HSE run on monoclinic HfO2 [P21/c] finished: nearest-neighbor Hf–O distance = 2.03 Å, Hf–O stretching force constant for the nearest O atom = 7.2 eV/Å², distance between Hf and its 2nd closest neighboring O atom = 2.04 Å, k_stretch(Hf–O) for the 2nd closest O atom to Hf = 6.5 eV/Å², Hf–O distance (3rd to 4th nearest O atoms) = 2.12 Å, spring constant for stretching between hafnium and the 3rd to 4th closest oxygen atoms = 4.0 eV/Å²
r²SCAN run on rutile SnO2, substitutional Hf impurity at the Sn site, uncharged finished: hafnium–oxygen distance for the 6 closest oxygen neighbors = 2.07 Å, spring constant along the Hf–O axis for each of the 6 nearest O atoms = 6.3 eV/Å²
HSE run on β-Ga2O3, substitutional Hf impurity at the Ga site, octahedrally coordinated Ga site, q = +1 finished: 5th to 6th shortest Hf–O interatomic distance = 2.14 Å, k_stretch(Hf–O) for the 5th–6th nearest O = 4.1 eV/Å²